r2SCAN+rVV10 on rescaled PBEsol geometries gives the [112̄]-oriented open step edge on the (111) face of cobalt disilicide (CoSi₂) (CaF2-type, no reconstruction, vicinal (597) with 13.2 Å wide terraces ending in a complete Si-Co-Si trilayer, step one trilayer high, lowest-energy edge (PBEsol, mid-range μ), minimum edge CN = 5 on Si, +1 Si per period vs. bulk plus terraces) (remark: this method missed its lab check) a step formation energy per period (chemical potentials midway between the pure elements' limits) of 1366 meV, a step formation energy per length (chemical potentials midway between the pure elements' limits) of 210.1 meV/Å, a step formation energy per period (Co-rich, at pure Co's chemical potential) of 1690 meV and a step formation energy per period (Si-rich, at pure Si's chemical potential) of 1042 meV.

DFT-r2SCAN gives vanadium (V, which isn't a vacancy) on Al's site in rhombohedral LaAlO3 (R-3c) a distance from the V atom to its nearest neighbour, O (charge -1) of 2.03 Å and a displacement of the V atom from the lattice site (charge -1) of 0.00 Å.

DFT-r2SCAN predicts that MgZnO₂ in space group Pmc2₁ with 3.12% Sn substitution on the Zn sublattice, 6.6×10²⁰ cm⁻³ (non-SOC calculation, ordered alloy host at its undoped r2SCAN lattice constants, periodic neutral impurity array) (remark: not checked against measurements) has a calculated mean energy of the impurity band in the gap (above the valence band edge) of 1.87 eV, a calculated bottom of the impurity band in the gap (above the valence band edge) of 1.73 eV, a calculated top of the impurity band in the gap (above the valence band edge) of 1.90 eV, a filling of the impurity band in the gap of 100 %, a share on Sn of the impurity band in the gap of 27 % and a share on Sn's neighbors of the impurity band in the gap of 54 %.

ωB97X-D3(BJ) gives the gas-phase ligand exchange Sc(Me-amd)Cp2 + AlCl3 → ScCp2Cl + Al(Me-amd)Cl2 (Me-amd: N,N'-dimethylacetamidinate) a Sc-Cl distance (new bond in the first product) of 2.37 Å, a Sc-Cl Mayer bond order (new bond in the first product) of 1.00, a Hirshfeld charge on the Sc in the first product of 0.44 e, a Al-N distance (new bond in the second product) of 1.90 Å, a Al-N Mayer bond order (new bond in the second product) of 1.46 and a Hirshfeld charge on the Al in the second product of 0.46 e.

harmonic transition-state theory on rev-vdW-DF2 predicts that the formation of SiHI₂* and H* from SiH₂I₂* on the Ni/Si-terminated NiSi(111) slab with PF₃ preadsorbed at a surface density of 2.6 nm⁻² (surface cell area 1.16 nm²) (remark: this method missed its lab check on clean surfaces' barriers; the barrier may be too high, as the path starts above the reactants' lowest state; the layer rearranges into a higher form than its reference, and a lower one may exist; any barrier to entering the layer is left out) has a log10 of the reaction probability per collision from the gas (300 °C, if the layer doesn't block it) of -6.0.

rev-vdW-DF2 on r2SCAN+rVV10 geometries predicts that the reaction Si-Si + H2 → Si-H + H-Si of one molecule with one Si-Si bond in hydrogenated silicon-rich silicon nitride (SRN, a-SiN:H, H atomic fraction 13%) represented by Si₅₂N₅₆H₁₆ (at a representative 2.43 Å Si–Si bond, attacked Si coordinated by 1 H, 2 N and 1 Si, leaving Si by 3 N and 1 Si at 91°, 98° and 145° to the bond) (remark: barely checked against measurements; the glass is a bond-switching model; other bonds change too; probably about 0.2 eV too low, to judge by coupled cluster on molecules) has a transition-state energy (relative to the free gas and the empty glass) of 2.23 eV and an activation barrier (from the molecule's lowest state beside the bond) of 2.30 eV.

HSE06 ΔSCF on r2SCAN+rVV10 geometries predicts that a surface Hf atom (bonded to 4 O and 2 F, and to N of the adsorbate; 3.3 Å below the adsorbate-free surface's top heavy atom) beside intact adsorbed N2H4 on a-HfO₂ (6.7 F/nm²) (at a coverage of 0.84/nm²) (remark: its lab check passed, but had no case like this; one small patch, and a learned potential made the glass; the surface is metastable, as it has a lower form; its calibration, in a metal, may not carry over; a bond of the surface opens; less sure for a transition metal in a compound) has a core-level Hf 4f7/2 binding energy (from the vacuum level of the adsorbate-free surface, calibrated to one measured line) of 22.64 eV.

rev-vdW-DF2//r2SCAN+rVV10 predicts that the reaction GaCl3* + PEt3(g) → GaCl3(PEt3)* at a top Ga atom (originally bonded to 3 O) on adsorbate-free β-Ga₂O₃(010) (1.37 nm² surface cell) (remark: not checked against measurements; a state may be metastable; the surface is metastable, as it has a lower form) has a reaction energy of the ligand's uptake of -1.14 eV.